Computed values

| compound | symmetry | system | theory | remark | ΔE relative to the P3m1 ordered structure (20% unlike pairs) [meV per atom] |
|---|---|---|---|---|---|
| trigonal Mg₂CdZnS₄ | P3m1 | ordering with P3m1 symmetry, 10% of pairs unlike | HSE06 | - | 0.031 |
| trigonal W₂MoSiC₄ | P3m1 | ordering with P3m1 symmetry, 10% of pairs unlike | OFR2 | doubtful: it includes the strain energy of another functional's geometry | -34.34 |